{"formula": "manganese bismuth (MnBi)", "sg": "P63/mmc, #194", "case": "+1.2% biaxial strain in the (0001) plane", "xc": "AM05", "net spin moment [μB per atom]": 1.72, "experiment": "unstrained MnBi (low-temperature phase, P63/mmc): saturation moment per atom 1.98 μB"}
{"formula": "CoTiSr2O6", "sg": "P4/mmm, #123", "case": "+4.5% uniaxial strain along [001], other dimensions held", "xc": "DFT-PBEsol", "remark": "doubtful: the k-mesh, or the interpolation on it, may be too coarse", "net spin moment [μB per atom]": 0.17}
{"formula": "Ga2Mn3La", "sg": "P6/mmm, #191", "xc": "DFT-PBE", "net spin moment [μB per atom]": 0.32}
{"formula": "iron (Fe)", "sg": "I4/mmm, #139", "xc": "WC", "net spin moment [μB per atom]": 0.00, "experiment": "Fe (bct, I4/mmm): saturation moment per atom 2.2 μB (40 K, 0.8 nm film on MgO(001), Au capped, polarised neutron reflection)"}
{"formula": "VMn", "sg": "P-6m2, #187", "xc": "DFT-PBE", "net spin moment [μB per atom]": 0.70}
{"formula": "Ni3Co", "sg": "R-3m, #166", "xc": "DFT-PBEsol", "net spin moment [μB per atom]": 0.85, "experiment": "Ni3Co (Fm-3m): saturation moment per atom 0.9 μB (extrapolated to 0 K and infinite field, magnetic induction)"}
{"formula": "Cr2CN", "sg": "P4/mmm, #123", "xc": "DFT-PBE", "remark": "not the ground state", "net spin moment [μB per atom]": 0.85}
{"formula": "NdOI", "sg": "P4/nmm, #129", "case": "at 4 GPa", "xc": "DFT-r2SCAN", "net spin moment [μB per atom]": 1.00}
{"formula": "CrNbTaN3", "sg": "Imm2, #44", "xc": "DFT-PBEsol", "net spin moment [μB per atom]": 0.41}
{"formula": "CrSr2GeO6", "sg": "Fm-3m, #225", "case": "on the lattice of Sr2CrSnO6", "xc": "DFT-r2SCAN", "net spin moment [μB per atom]": 0.20}
{"formula": "beta-MnO2", "sg": "P42/mnm", "case": "+4.5% shear strain between [100] and [001]", "xc": "DFT-PBEsol", "net spin moment [μB per atom]": 0.00}
{"formula": "Al2NiCo", "sg": "P4/mmm, #123", "xc": "DFT-PBE", "net spin moment [μB per atom]": 0.14}
{"formula": "RuZrSr2O6", "sg": "C2/m, #12", "xc": "MS2", "net spin moment [μB per atom]": 0.20}
{"formula": "AlMn2Nb", "sg": "Fm-3m, #225", "case": "spins alternating (111) planes", "xc": "DFT-PBE", "net spin moment [μB per atom]": 0.00}
{"formula": "VFeBa2O6", "sg": "Pmm2, #25", "case": "-1.5% biaxial strain in the (100) plane", "xc": "DFT-PBE", "net spin moment [μB per atom]": 0.39}
{"formula": "Ni3FeB2", "sg": "Fmm2, #42", "case": "+3% uniaxial strain along [010], other dimensions held", "xc": "DFT (LDA)", "remark": "not the ground state", "net spin moment [μB per atom]": 0.32}